First-principles data

Within PBEsol, GeCS₄ (I4̄, tetragonal) is found to have an average volume per atom of 19.0 A^3/atom.
Sr₂HfSnO₆ (I4/m, tetragonal) (ε_[110] = -3%, uniaxial) was studied in PBE, where its average volume per atom equals 13.6 A^3/atom.